According to ωB97M-V/SMD//B3LYP-D4 with no outer waters, [Hf(H₃SiO₄)₂(OH)₃(H₂O)]- in aqueous media (octahedral, singlet, ligand bound by 2 O, protonated at O ×6; ligand, in any protonation state: silicate) has a highest occupied orbital eigenvalue ε_H of -10.425 eV, a lowest unoccupied MO energy (orbital may be spatially diffuse) of 0.547 eV, a solvation energy ΔE_solv in implicit solvent of -372.7 kJ mol⁻¹ and an electric dipole moment μ (centre-of-mass origin) of 8.00 D. At the ωB97M-V/SMD//B3LYP-D4 with no outer waters level, [Zn(NO₃)₃(H₂O)₃]- in aqueous media (octahedral, singlet, ligand bound by 3 O; ligand, in any protonation state: nitrate) shows a highest occupied orbital eigenvalue ε_H of -10.305 eV, a lowest unoccupied MO energy (orbital may be spatially diffuse) of 0.597 eV, a solvation energy ΔE_solv in implicit solvent of -241.6 kJ mol⁻¹ and an electric dipole moment μ (centre-of-mass origin) of 11.33 D. At the ωB97M-V/SMD//B3LYP-D4 with no outer waters level, [La(C₆H₅O₂)(H₂O)₈]²⁺ in aqueous solution (tricapped trigonal prismatic, singlet, ligand bound by 1 phenolic O, protonated at phenolic O; ligand, in any protonation state: catecholate) shows a highest occupied orbital eigenvalue ε_H of -7.887 eV, a lowest unoccupied MO energy (orbital may be spatially diffuse) of 0.305 eV, a solvation energy ΔE_solv in implicit solvent of -900.6 kJ mol⁻¹ and an electric dipole moment μ (centre-of-mass origin) of 14.83 D. At the ωB97M-V/SMD//B3LYP-D4 with no outer waters level, aqueous [Cu(C7H5O3)(OH)]⁻ (linear, singlet, ligand bound by 1 carboxyl O, protonated at phenolic O; ligand, in any protonation state: salicylate) shows a highest occupied orbital eigenvalue ε_H of -8.561 eV, a lowest unoccupied MO energy (orbital may be spatially diffuse) of 0.803 eV, a solvation energy ΔE_solv in implicit solvent of -230.3 kJ mol⁻¹ and an electric dipole moment μ (centre-of-mass origin) of 11.80 D.